Crystal, Symmetry, Functional, Result
Tl3NaS2, P-4m2, r²SCAN, mean atomic volume 30.5 Å³ per atom
K6GaBAs4, C2, r2SCAN+D3(BJ), hole eff. mass (directional harmonic avg.) 1.365 mₑ
SrB2PbS6, R-3, BEEF-vdW, mean atomic volume 25.1 Å³ per atom
Na2ZnSnSe4, I-42m, HSE, m_e* 0.21 mₑ